Q: What does r2SCAN give for cubic HfTiZn2 in Fm-3m, no. 225?
A: The density of states N(E) averaged over approximately EF ± 0.4 eV is 0.533 states/eV per atom.

Q: What does HSE06+D3(BJ) give for an iodine atom occupying a sulfur lattice site (IS) (site 1 of 2) in monoclinic Pt2SSe2Te in Cm, no. 8 (1-in-6 replacement) (remark: doubtful: it includes the strain energy of another functional's geometry)?
A: The energy of substitution is 1.0 eV.

Q: What does rev-vdW-DF2 give for a 2D slab of trigonal Pb2Bi2S5 in P-3m1, no. 164 (1 ML)?
A: The theoretical Eg is 0.9 eV.

Task: estimate the HSE06 result for a rhenium atom occupying a titanium lattice site (ReTi) in NiAs-type titanium(II) selenide (1-in-18 replacement).
Answer: density of states N(E) averaged over approximately EF ± 0.4 eV 0.452 states/eV per atom

Task: estimate the HSE06 result for an oxygen atom occupying a carbon lattice site (OC) (site 1 of 2) in monoclinic Nb2TiC3 in C2/m, no. 12 (1-in-18 replacement).
Answer: density of states N(E) averaged over approximately EF ± 0.4 eV 0.238 states/eV per atom

Q: What does SG4 give for rhombohedral perovskite LaCuO3?
A: The density of states N(E) averaged over approximately EF ± 0.4 eV is 0.271 states/eV per atom.

Task: estimate the r2SCAN result for monoclinic SrMn2F6 in C2/m, no. 12 (remark: not the ground state).
Answer: max. atomic spin moment ms 4.367 Bohr magnetons

Q: What does PBEsol give for Pd substituting for Y in Y2C3N6 in P-1 (1 in 6) (remark: doubtful)?
A: The total magnetic moment per cell is 0.332 Bohr magnetons and the max. atomic spin moment ms is 0.154 Bohr magnetons.